Calculated properties

| Formula | Space group | System | Theory | Remark | ΔE_f [eV] |
|---|---|---|---|---|---|
| W2SSe2Te | P3m1 | neutral Se vacancy (site 1 of 2), 24-atom cell, from the pure elements | r²SCAN+rVV10 | doubtful: it includes the strain energy of another functional's geometry | 3.1 |
| monoclinic RuCuAl6 | P2/m, no. 10 | neutral Cu(Ru) defect, 32-atom cell, from the pure elements | r²SCAN | - | 0.9 |
| trigonal HfTiSnS6 | P3m1, no. 156 | neutral Sn(Ti) defect, 36-atom cell, from the pure elements | PET-OMat-S+D3(BJ) (machine-learned potential) | - | 2.8 |
| trigonal TaVN | P3m1, no. 156 | neutral v(N) defect, 27-atom cell, from the pure elements | PET-OMat-S (machine-learned potential) | - | 2.8 |